halite-type GaN with chromium replacing 25% of the host cations, zero pressure, one Ga36Cr12N48 SQS by r²SCAN+rVV10 (remark: not checked against measurements; an electronic state is unsure) → cell length a 4.202 Å
sinoite (Si2N2O), P_Si, total spin moment of 0 μB in the +1 charge state and 1 μB in the 0 charge state by r²SCAN (remark: one charge is never the lowest (negative U); such values missed their lab check) → relaxation energy in charge state +1, from the equilibrium geometry of charge state 0 2.74 eV, mean number of phonons emitted (Huang–Rhys factor) on relaxing in charge state +1 from the charge 0 geometry 52, effective vibrational energy ħΩ of the charge +1 state along the +1/0 configuration coordinate 50 meV, effective vibrational energy ħΩ of the charge 0 state along the +1/0 configuration coordinate 48 meV, full width at half maximum of the emission band at 0 K for hole capture at charge 0 0.83 eV